DFT results

We ran PBE0-D3(BJ)//ωB97X-D3(BJ) on the electron-impact fragmentation of WCl5(NCO) gas into the cation WCl4(NCO)⁺ and the atomic anion Cl⁻ (remark: not checked against measurements) and found that its minimum energy thermochemically required for the reaction at 0 K is 7.05 eV.
We ran CCSD(T)//ωB97X-D3(BJ) on the gas-phase dissociative ionization e⁻ + SnH2(PMe3) → SnH(PMe3) + H⁺ + 2 e⁻ (remark: not checked against measurements) and found that its minimum energy thermochemically required for the reaction at 0 K is 16.30 eV.
When gas-phase dissociative attachment (e + SeH(NCO) → NCO⁻ + SeH) is calculated with PBE0-D3(BJ)//ωB97X-D3(BJ) (remark: not checked against measurements), the minimum energy thermochemically required for the reaction at 0 K is -0.89 eV.
When the gas-phase dissociative ionization e⁻ + ZrCp(OH)3 → ZrCp(OH)2 + OH⁺ + 2 e⁻ is calculated with r²SCAN-D4//ωB97X-D3(BJ) (remark: not checked against measurements), the minimum energy thermochemically required for the reaction at 0 K is 17.94 eV.
We ran PBE0-D3(BJ)//ωB97X-D3(BJ) on the electron-impact fragmentation of SbO2Cl gas into the cation SbOCl⁺ and the atomic anion O⁻ (remark: not checked against measurements) and found that its minimum energy thermochemically required for the reaction at 0 K is 10.56 eV.
We ran B2GP-PLYP-D3(BJ)//ωB97X-D3(BJ) on the reaction C3F3(g) + e⁻ → CF2(g) + C2F⁺(g) + 2e⁻ (parent molecule: trifluoropropargyl radical) (remark: not checked against measurements) and found that its minimum energy thermochemically required for the reaction at 0 K is 15.30 eV.
We ran ωB97M-V//ωB97X-D3(BJ) on the gas-phase dissociative electron attachment e⁻ + CH2=CMeCOOMe → CH3OC(O)CCH2⁻ + CH3 (parent molecule: methyl methacrylate) (remark: not checked against measurements) and found that its minimum energy thermochemically required for the reaction at 0 K is 2.63 eV.
We ran PBE0-D3(BJ)//ωB97X-D3(BJ) on the gas-phase ion-pair formation e⁻ + GeMe3(SMe) → GeMe3⁺ + SMe⁻ + e⁻ (remark: not checked against measurements) and found that its minimum energy thermochemically required for the reaction at 0 K is 7.89 eV.
When the gas-phase dissociative ionization e⁻ + AlHEt2 → AlHEt + C2H5⁺ + 2 e⁻ is calculated with r²SCAN-D4//ωB97X-D3(BJ) (remark: not checked against measurements), the minimum energy thermochemically required for the reaction at 0 K is 11.23 eV.
When the gas-phase dissociative ionization e⁻ + TiF4(NMe3) → TiF3(NMe3)⁺ + F + 2 e⁻ is calculated with r²SCAN-D4//ωB97X-D3(BJ) (remark: not checked against measurements), the minimum energy thermochemically required for the reaction at 0 K is 12.07 eV.
We ran ωB97M-V//ωB97X-D3(BJ) on the dissociative attachment process e + AsH2(NCO) → H + AsH(NCO)⁻ in the gas phase (remark: not checked against measurements) and found that its minimum energy thermochemically required for the reaction at 0 K is 1.25 eV.
When the gas-phase dissociative ionization e⁻ + 1,4-C6H4(NH2)2 → C6H7N2⁺ (SMILES [NH]c1ccc(N)cc1) + H + 2 e⁻ (parent molecule: 1,4-diaminobenzene) is calculated with PBE0-D3(BJ)//ωB97X-D3(BJ), the minimum energy thermochemically required for the reaction at 0 K is 10.27 eV.